Simulation summary

cubic GeP2 (#205), under 8 GPa pressure | r2SCAN meta-GGA (remark: without LO-TO splitting) | top zone-centre optical mode 514 cm⁻¹
delta′-NNb (#194) | SevenNet-l3i5 (machine-learned potential) (remark: without LO-TO splitting) | top zone-centre optical mode 632 cm⁻¹
rhombohedral B5Ga2N6P (#160) | r2SCAN meta-GGA (remark: without LO-TO splitting) | top zone-centre optical mode 1220 cm⁻¹
monoclinic Ba2FN2 (#15) | HSE06 hybrid DFT (remark: without LO-TO splitting) | top zone-centre optical mode 1352 cm⁻¹
B2 RhAl (Pm-3m) | AM05 (remark: without LO-TO splitting) | top zone-centre optical mode 298 cm⁻¹
tetragonal Zr3NbZn2 intermetallic (#123) | DFT (PBEsol) (remark: without LO-TO splitting) | top zone-centre optical mode 205 cm⁻¹
tetragonal Ti4Zn intermetallic (#139), -2.4% isotropic strain within the (100) plane | DFT (PBEsol) (remark: without LO-TO splitting) | top zone-centre optical mode 282 cm⁻¹
rhombohedral Ga2Sc3N5 (gallium scandium nitride) (#160) | MACE-MPA-0 (machine-learned potential) (remark: without LO-TO splitting) | top zone-centre optical mode 640 cm⁻¹
monoclinic Fe2GaC (iron gallium carbide) (#12) | DFT (PBEsol) (remark: not the ground state; doubtful: it relaxed to a cell whose proportions differ from the given one's by over 8%; without LO-TO splitting) | top zone-centre optical mode 656 cm⁻¹
monoclinic Y6AlGaSe4 (yttrium aluminum gallium selenide) (#12), +0.5% isotropic strain within the (001) plane | r2SCAN meta-GGA (remark: without LO-TO splitting) | top zone-centre optical mode 304 cm⁻¹
cubic HfRuIrAl intermetallic (#216), +1% uniaxial strain parallel to [111] | DFT (PBEsol) (remark: without LO-TO splitting) | top zone-centre optical mode 285 cm⁻¹
CGaNb2 MAX phase | DFT (PBEsol) (remark: without LO-TO splitting) | top zone-centre optical mode 657 cm⁻¹
SrPdSb (P-6m2), +3% uniaxial strain along [1-100] | HSE06 hybrid DFT (remark: without LO-TO splitting) | top zone-centre optical mode 193 cm⁻¹
tetragonal BaCuGe3 (barium copper germanide) (#107), with the lattice vectors of BaAuGe3 | r2SCAN meta-GGA (remark: without LO-TO splitting) | top zone-centre optical mode 186 cm⁻¹
tetragonal Ti4HfC4 (titanium hafnium carbide) (#87) | MACE-MPA-0 (machine-learned potential) (remark: without LO-TO splitting) | top zone-centre optical mode 645 cm⁻¹
RhGeO4 (Cmmm), -1% uniaxial strain along [010] | r2SCAN meta-GGA (remark: without LO-TO splitting) | top zone-centre optical mode 840 cm⁻¹